We ran HSE06 on r2SCAN+rVV10 geometries on a freestanding (100)-oriented antipolar Pbca HfO2 thin film with a thickness of 3 cation layers (indices based on a 10.0 × 5.2 × 5.0 Å unit cell, bare surfaces) (remark: this method missed its lab check; it may have no barrier to the lower form; only metastable; the k-mesh can miss a band edge) and found that its bulk-referenced IP of the surface with the higher vacuum energy is 8.85 eV and its ionization energy from the bulk VBM at the surface with the lower vacuum level is 8.60 eV. We ran HSE06 on r2SCAN+rVV10 geometries on a free-standing (001) slab of polar orthorhombic (Pca21) Hf0.5Zr0.5O2 with 6 cation layers (polar axis ∥ c, alternating Hf/Zr planes, 1 NH3 added per face per 26 Å², +/− faces from as-cut P) (remark: not checked against measurements; the film left that phase as it relaxed, and what it became depends on the search; sensitive to the arrangement of H; the k-mesh can miss a band edge) and found that its ionization energy (IE) of the surface toward which the polarization points is 6.12 eV, its ionization potential (IP) of the negative polar face is 6.11 eV, its depth of the conduction band minimum below the vacuum level of the positive polar face is 1.16 eV, its EA (negative polar face) is 1.15 eV and its calculated band gap (counting any surface states) is 5.0 eV. When a freestanding (111)-oriented monoclinic ZrO2 (P21/c) thin film with a thickness of 5 cation layers (5 H2O(ads) per side per cell, cell area 49 Å²) is calculated with r2SCAN+rVV10 (remark: the same calculation in HSE06 missed its lab check; some molecules are loosely bound and turn easily; sensitive to the arrangement of H; the k-mesh can miss a band edge), the depth of the bulk valence band maximum below the average of the two surface vacuum levels is 5.50 eV.